First-principles data

| compound | symmetry | method | result |
|---|---|---|---|
| CeSc3Ru3 | R3m | r²SCAN | interband ε2 (0.5 eV) 25; interband ε2 (0.75 eV) 31; interband ε2 (1 eV) 32; interband ε2 (1.25 eV) 29; interband ε2 (1.5 eV) 25; interband ε2 (2 eV) 27 |
| Rh5Ir | Amm2 | r²SCAN | interband ε2 (3 eV) 21; interband ε2 (5 eV) 5.3 |
| HfAu5 | C2/m | r²SCAN | interband ε2 (3 eV) 16; interband ε2 (5 eV) 7.9 |
| Sc$_{6}$Rh$_{5}$Ga | Immm | r²SCAN | interband ε2 (0.5 eV) 148; interband ε2 (0.75 eV) 64; interband ε2 (1 eV) 32; interband ε2 (1.25 eV) 19; interband ε2 (1.5 eV) 14; interband ε2 (2 eV) 7.5 |
| CaAuIn | P-6m2 | r²SCAN | interband ε2 (3 eV) 8.0; interband ε2 (5 eV) 6.7 |
| CaPtGaSn | C2/m | r²SCAN | interband ε2 (3 eV) 12; interband ε2 (5 eV) 7.7 |
| Au7InAl2 | I4/mmm | r²SCAN | interband ε2 (3 eV) 5.8; interband ε2 (5 eV) 4.3 |
| Y4MgPd5 | P4/mmm | r²SCAN | interband ε2 (3 eV) 6.3; interband ε2 (5 eV) 8.4 |
| La$_{4}$BiNS$_{2}$ | Cmcm | r²SCAN+rVV10 | interband ε2 (0.5 eV) 31; interband ε2 (0.75 eV) 14; interband ε2 (1 eV) 7.6; interband ε2 (1.25 eV) 7.3; interband ε2 (1.5 eV) 4.9; interband ε2 (2 eV) 5.1 |
| CeIrAlH$_{2}$ | P6$_{3}$/mmc | r²SCAN | interband ε2 (0.5 eV) 48; interband ε2 (0.75 eV) 27; interband ε2 (1 eV) 19; interband ε2 (1.25 eV) 15; interband ε2 (1.5 eV) 13; interband ε2 (2 eV) 9.9 |
| Cu$_{3}$Sn$_{4}$ | C2/m | r²SCAN | interband ε2 (3 eV) 11; interband ε2 (5 eV) 5.1 |
| Sr2Rh2As2N | C2/m | r²SCAN | interband ε2 (0.5 eV) 37; interband ε2 (0.75 eV) 27; interband ε2 (1 eV) 24; interband ε2 (1.25 eV) 19; interband ε2 (1.5 eV) 16; interband ε2 (2 eV) 9.3 |
| LaRu$_{2}$Al$_{10}$ | Cmcm | r²SCAN | interband ε2 (3 eV) 20; interband ε2 (5 eV) 11 |
| V$_{6}$Zn$_{2}$C | P-62m | r²SCAN | interband ε2 (3 eV) 21; interband ε2 (5 eV) 7.9 |
| Ba$_{4}$Mg$_{3}$Ag | P4/mmm | r²SCAN | interband ε2 (0.5 eV) 38; interband ε2 (0.75 eV) 29; interband ε2 (1 eV) 16; interband ε2 (1.25 eV) 9.4; interband ε2 (1.5 eV) 6.8; interband ε2 (2 eV) 11 |
| Ca$_{2}$PdAu$_{3}$ | Pmm2 | r²SCAN | interband ε2 (3 eV) 11; interband ε2 (5 eV) 5.0 |